First-principles data

Calculations on a (1 0 0)-oriented surface of Rb2NaMnF6 (space group I4/mmm, tetragonal) (11.7 Å thick layer) with PET-OMat-S (machine-learned potential) yield a surface energy σ of 0.36 J m-2. With MS-B86bl, we obtain for a (10-10)-oriented surface of Y3CuAl3Si2 (space group P-62m, hexagonal) (17.8 Å thick layer) a work function Φ of 2.72 eV. With DFT (PBEsol), we obtain for phosphorus replacing oxygen (P_O) in cubic rhenium trioxide (1/24 substitution) (remark: doubtful) a substitutional energy of 4.80 eV. With r2SCAN meta-GGA, we obtain for a neutral missing arsenic atom (v_As) in a sheet of AsSe2 (30-site supercell) (remark: doubtful: the moment doesn't fit the electron count, so bands are partly filled on this k-mesh) a total magnetization of the cell of 0.500 μB and a highest spin moment of any atom of 0.054 μB. With r2SCAN+rVV10, we obtain for a (1 0 1)-oriented surface of Hf4FePt (space group P4/mcc, tetragonal) (6.3 Å thick layer) a density of states N(E) averaged over approximately EF ± 0.2 eV of 0.967 states/eV per atom. With r2SCAN meta-GGA, we obtain for the (010) surface of Co6GaAl5 (space group Cmmm) (18.0 Å film) a work function Φ of 4.93 eV. With TM, we obtain for a neutral missing antimony atom (v_Sb) (site 2 of 2) in Sc4AsSb2Bi (space group P2/m, monoclinic) (32-site supercell) a density of states N(E) averaged over approximately EF ± 0.4 eV of 0.290 states/eV per atom. Calculations on mercury replacing indium (Hg_In) in zinc-blende indium arsenide (1/16 substitution) with r2SCAN meta-GGA yield an a of 6.105 angstrom, a ⟨dNN⟩ (dopant site, 4-fold coordination) of 2.637 angstrom and a per-atom volume change ΔV/V0 of -0.144 %. Calculations on Zr2NiSi2 (space group C2/m, monoclinic) with r2SCAN meta-GGA yield an a of 9.817 angstrom, a b lattice parameter of 3.884 angstrom, a c of 9.503 angstrom, a mass per unit volume of 6.171 g/cm3, a mean nearest-neighbour (NN) spacing of 2.480 angstrom and a lattice angle β of the conventional cell of 118.0 deg. Calculations on Al3Ga3N5P (space group P1, triclinic) with B1WC yield an onset energy of strong light absorption (abs. coeff. 10/μm) of 4.602 eV, a reflectance at 589 nm of 16.98 %, a refractive index at a wavelength of 589 nm of 2.402, an Im(ñ) at 589 nm of 0.000, a refractive index at a wavelength of 193 nm of 2.931 and an Im(ñ) at 193 nm of 1.221. With SevenNet-0 (machine-learned potential), we obtain for the (001) surface of Sc6Ru5Ag (space group Immm) (20.2 Å film) a surface energy σ of 1.49 J m-2. With r2SCAN meta-GGA, we obtain for Ta4CN (space group C2/m, monoclinic) a ΔEf of -0.84 eV per atom. With HSE12, we obtain for Y substituting for Ca in CaCr2O6 (space group C2/m) (1 in 4) a theoretical largest eigenvalue gap in the neighborhood of the Fermi level of 1.305 eV, a theoretical ε(lowest unoccupied) − ε(highest occupied) of 0.000 eV, a total magnetization of the cell of 9 μB and a highest spin moment of any atom of 1.662 μB. With AM05, we obtain for ordered Sn0.25Ge0.5Si0.25S2 (space group P-4, tetragonal) a conduction-band effective mass of 0.67 mₑ. With DFT (PBEsol), we obtain for Ti4MoC5 (space group R-3m, rhombohedral) a ΔEf of -0.77 eV per atom. Calculations on a neutral tellurium antisite on the selenium site (Te_Se) in Fr3TeSe (space group P-6, hexagonal) (30-site supercell) with DFT (PBEsol) yield an average outward displacement of the defect's nearest neighbors of 0.079 angstrom and a largest host-atom relaxation distance of 0.132 angstrom. Calculations on a (0001)-oriented surface of Pt2Te (space group P6_3/mmc, hexagonal) (13.0 Å thick layer) with HSE06 hybrid DFT yield a work function Φ of 4.97 eV. With HSE03, we obtain for Li3PrSb2 (space group P-3m1, trigonal) a net magnetization of 0.35 μB per atom. Calculations on a (0 0 1)-oriented surface of UAsS (space group P4/nmm, tetragonal) (7.9 Å thick layer) with r2SCAN meta-GGA yield a surface energy σ of 0.58 J m-2. Calculations on the (001) surface of MgHf2S4 (space group C2/m) (5.5 Å film) with r2SCAN meta-GGA yield a density of states N(E) averaged over approximately EF ± 0.2 eV of 0.644 states/eV per atom. Calculations on a (0 0 1)-oriented surface of RbKS (space group Pnma, orthorhombic) (9.4 Å thick layer) with MGGAC yield a theoretical smallest valence-to-conduction band gap at the same k-point of 2.567 eV. With r2SCAN meta-GGA, we obtain for a (0 1 0)-oriented surface of FrLi2As (space group Pmmn, orthorhombic) (7.0 Å thick layer) an electron affinity χ of 1.80 eV. With HSE12s, we obtain for a 2D sheet of Mg2Al2Se5 (space group P-3m1, trigonal) (1 ML) a theoretical smallest valence-to-conduction band gap at the same k-point of 2.386 eV. Calculations on InGa3Al2P6 (space group C2, monoclinic) with r2SCAN meta-GGA (remark: doubtful) yield a conduction-band effective mass of 0.38 mₑ.